Relaxed structures from a DFT study of these cases:
- an O vacancy with added N near the interface of amorphous Al2O3 on amorphous InGaZnO4
- an O vacancy near the interface of amorphous Al2O3 on amorphous InGaZnO4

They can include metastable forms and reference structures, such as a clean host or a free molecule. Learned potentials proposed many of the starting structures, and made any amorphous part.

A periodic cell (Al52Ga20In20NO157Zn20, charge +4, net moment 1 μB), relaxed in HSE06:
270
Lattice="11 0 0 0 11 0 0 0 25.6374" pbc="T T T"
O 7.547 9.47 0.208
O 0.249 9.906 0.196
Ga 8.282 3.688 0.283
In 2.563 3.937 0.48
Zn 6.884 0.248 0.562
Zn 3.536 0.547 0.639
O 5.645 7.205 0.608
Ga 5.677 5.315 1.013
O 8.985 5.269 0.989
In 9.389 9.055 0.965
In 10.934 6.122 1.082
In 3.553 7.485 1.056
O 1.386 7.702 1.112
O 5.865 3.214 1.162
O 3.832 5.36 1.34
Zn 10.928 2.919 1.611
O 0.373 0.979 1.701
O 3.096 2.19 1.665
O 9.02 2.645 1.667
O 3.252 9.91 1.68
Zn 1.389 9.621 1.799
O 0.881 4.511 2.157
O 5.801 0.273 2.274
O 9.583 7.511 2.447
Ga 5.691 2.091 2.533
O 8.793 10.497 2.473
O 6.351 5.64 2.795
Zn 8.379 5.761 2.783
Ga 10.328 0.328 3.017
O 4.209 7.735 3.089
Ga 2.805 2.062 3.448
O 0.322 9.731 3.459
In 4.088 9.912 3.548
Zn 8.726 2.84 3.558
Zn 4.874 4.747 3.815
O 0.95 6.733 3.78
O 7.015 1.963 3.886
O 4.559 2.725 3.874
Ga 10.609 7.978 3.9
In 7.297 10.812 3.891
Ga 1.262 4.89 3.96
O 9.188 4.579 4.198
Zn 2.775 7.138 4.237
O 1.514 3.021 4.256
In 5.929 7.379 4.266
O 2.835 0.492 4.456
O 9.985 1.405 4.467
O 5.845 9.497 4.506
O 3.129 5.204 4.561
O 7.8 7.075 5.009
O 2.799 8.897 5.089
Zn 1.347 10.166 5.08
Ga 5.863 2.629 5.441
O 6.134 4.451 5.384
Zn 0.165 2.877 5.626
O 10.438 8.213 5.691
O 8.184 10.2 5.75
O 0.812 4.914 5.922
In 8.163 5.173 5.854
O 4.973 6.947 6.128
In 9.535 0.577 6.437
O 7.065 1.605 6.401
In 2.769 4.137 6.409
Zn 2.997 1.035 6.481
O 4.312 2.474 6.55
Zn 0.207 6.611 6.641
In 8.528 8.258 6.618
O 0.463 10.716 6.702
In 3.738 8.388 6.848
O 9.82 2.599 7.029
O 1.603 2.438 7.06
O 4.309 10.546 7.137
Zn 5.557 5.514 7.363
O 9.333 6.365 7.351
In 6.519 10.881 7.444
O 1.599 7.794 7.574
O 7.347 4.573 7.701
Ga 0.649 9.363 7.93
O 7.032 8.914 7.956
O 3.97 4.55 8.052
In 7.93 2.629 8.161
O 8.445 0.507 8.376
Ga 4.4 2.744 8.531
In 0.197 2.849 8.655
O 6.059 1.92 8.804
O 10.046 9.096 8.842
O 4.032 8.471 8.894
Zn 8.524 5.5 8.975
Ga 3.798 10.452 8.962
O 3.297 1.3 9.158
O 1.909 9.955 9.213
O 5.892 6.219 9.33
O 9.278 3.612 9.571
Zn 2.257 7.788 9.572
In 6.031 8.255 9.625
O 1.549 3.758 9.927
O 5.422 10.38 9.943
O 10.798 1.275 10.018
Zn 1.588 0.585 10.149
In 9.313 10.835 10.137
Ga 9.955 7.867 10.28
O 4.506 3.455 10.401
Ga 4.732 5.289 10.39
O 8.471 6.795 10.402
O 0.574 7.063 10.404
Zn 6.068 1.268 10.547
O 3.221 6.423 10.687
Ga 2.849 2.976 11.085
In 1.242 5.354 11.293
O 7.966 1.023 11.372
In 9.407 2.813 11.545
O 9.711 9.28 11.512
O 2.273 1.374 11.765
O 3.083 9.148 11.818
Zn 4.588 10.311 11.873
Zn 7.66 5.971 12.027
Ga 4.109 7.453 12.009
O 5.708 8.502 11.973
O 5.359 5.849 12.142
O 5.398 0.941 12.332
O 10.755 4.27 12.287
O 2.63 4.239 12.405
O 7.951 4.115 12.469
O 10.26 1.345 12.927
Ga 7.056 0.78 13.054
Ga 1.112 1.269 13.169
O 8.26 7.533 13.304
Ga 9.741 8.755 13.289
Zn 3.925 5.135 13.418
Ga 2.143 8.997 13.403
O 3.194 7.201 13.571
O 0.481 8.057 13.63
Ga 6.625 8.311 13.6
O 5.138 3.206 14.048
Al 0.148 4.045 13.972
O 6.861 10.148 14.049
O 1.492 10.689 13.978
O 7.76 1.982 14.235
N 4.592 2.214 14.235
Al 8.01 3.784 14.179
O 1.065 2.617 14.398
O 1.079 5.438 14.457
O 9.552 9.883 14.714
In 9.601 1.03 14.943
O 9.629 3.808 14.899
O 7.373 5.263 15.023
O 3.16 9.189 15.045
Al 0.631 7.021 15.074
O 5.712 7.539 15.107
O 4.101 5.649 15.326
Al 3.718 7.507 15.339
Al 2.062 10.416 15.709
Al 5.807 5.671 15.801
Al 7.16 10.09 15.789
O 2.973 3.47 15.904
Al 2.198 5.084 15.947
O 10.068 7.263 15.873
Al 8.476 6.449 16.146
Al 1.418 2.509 16.195
O 2.068 6.928 16.154
O 7.957 8.475 16.248
O 2.293 1.002 16.336
Al 9.831 9.06 16.363
O 0.58 9.602 16.372
O 8.287 0.157 16.491
O 10.627 1.877 16.544
O 0.67 4.239 16.629
O 5.679 9.748 16.699
Al 9.891 3.567 16.776
O 5.643 4.277 16.969
Al 6.304 8.08 17.024
O 8.038 2.755 17.218
O 8.925 5.07 17.195
O 6.861 6.4 17.212
Al 4.016 3.67 17.282
O 4.252 7.698 17.284
O 2.816 10.137 17.628
Al 7.292 4.261 17.657
O 2.834 5.072 17.821
Al 4.339 9.419 17.83
Al 7.918 1.151 17.901
O 4.249 2.172 18.098
Al 1.087 9.57 18.084
Al 2.67 1.048 18.188
O 1.577 2.514 18.163
Al 2.813 6.875 18.187
O 10.148 9.093 18.377
Al 1.137 4.271 18.53
O 6.446 0.503 18.639
O 10.273 3.451 18.608
O 1.435 7.942 18.575
O 6.712 8.415 18.74
O 0.902 0.157 18.845
Al 10.913 1.769 18.773
O 0.173 5.735 18.814
O 9.344 0.846 18.887
Al 9.5 5.034 19.221
Al 7.275 6.758 19.233
Al 10.759 7.403 19.23
O 7.483 4.784 19.328
O 9.007 6.835 19.259
Al 5.134 1.51 19.525
O 4.585 9.357 19.613
Al 9.508 10.265 19.639
O 3.505 6.728 19.842
Al 6.388 9.947 19.84
O 3.401 0.794 19.863
O 1.885 4.244 20.267
O 6.031 2.811 20.449
O 5.973 6.372 20.367
O 0.496 1.862 20.507
O 8.024 10.101 20.481
Al 4.862 7.748 20.708
Al 0.991 0.145 20.75
Al 6.148 4.614 20.827
O 2.078 9.717 20.819
O 5.621 0.36 20.91
O 9.781 4.741 20.942
Al 2.958 5.482 20.974
O 0.106 7.463 20.957
Al 3.764 10.401 20.966
O 10.475 10.281 21.057
Al 1.333 3.03 21.445
O 6.207 8.787 21.441
O 4.366 4.564 21.601
Al 1.661 8.151 21.739
Al 6.624 1.678 21.826
Al 0.075 5.782 21.808
O 3.636 8.249 21.961
O 1.852 6.288 22.086
Al 7.604 9.615 22.137
O 8.281 2.351 22.223
O 7.201 4.857 22.304
Al 8.887 4.202 22.389
O 1.008 0.387 22.547
O 2.693 2.44 22.474
O 0.471 3.999 22.608
O 3.862 10.925 22.738
Al 4.128 3.374 22.903
Al 10.612 10.195 22.867
O 7.024 0.113 23.01
O 9.062 9.061 22.989
O 5.606 2.413 23.11
O 9.806 5.926 23.088
O 0.763 8.8 23.248
Al 2.467 0.845 23.292
O 5.035 6.456 23.572
Al 4.151 7.923 23.604
Al 6.578 5.761 23.7
Al 9.279 7.442 23.746
Al 5.357 10.847 23.692
Al 8.714 1.715 23.831
O 9.997 0.524 24.16
O 9.327 3.526 24.176
O 7.584 7.156 24.194
O 5.368 9.143 24.201
Al 0.108 3.939 24.299
O 4.044 3.48 24.673
O 2.848 8.071 24.762
O 2.135 0.552 24.953
Al 5.707 2.67 24.993
Al 1.053 8.383 24.982
O 7.508 1.965 25.145
O 6.661 4.599 25.079
O 5.183 0.824 25.185
O 1.026 5.138 25.181
O 10.276 7.647 25.203
Al 6.535 8.222 25.161
O 0.567 2.59 25.34
Al 0.425 0.753 25.463
